First-principles data

Calculations on BaRh₂Se₄O₁₂ (space group P2/c) with r2SCAN yield a volume of 14.5 Å³ per atom.